Simulation summary

Within r²SCAN ΔSCF on r²SCAN+rVV10 geometries, a surface In atom (bonded to 5 O, and to O of the adsorbate; 0.9 Å below the adsorbate-free surface's top heavy atom) beside intact adsorbed acetic acid on clean (111) facet of bixbyite-structured In2O3 (coverage = 0.56/nm2) (remark: at best metastable, as a reacted form is lower) is found to have an In 3d5/2 binding energy shift relative to the substrate peak of -0.26 eV, an initial-state term of ΔE_B(In 3d5/2) relative to the substrate line of -0.42 eV and a final-state relaxation term in BE(In 3d5/2) − BE(substrate In 3d5/2) of 0.16 eV.
Within r²SCAN ΔSCF on r²SCAN+rVV10 geometries, a surface In atom (bonded to 3 P, and to N of the adsorbate; 0.3 Å below the adsorbate-free surface's top heavy atom) beside intact adsorbed SiMe3(NHSiMe3) on bare InP (110) substrate (coverage = 0.68/nm2) (remark: its lab check passed, but had no case like this) is found to have an In 3d5/2 binding energy shift relative to the substrate peak of 0.14 eV, an initial-state term of ΔE_B(In 3d5/2) relative to the substrate line of -0.06 eV and a final-state relaxation term in BE(In 3d5/2) − BE(substrate In 3d5/2) of 0.20 eV.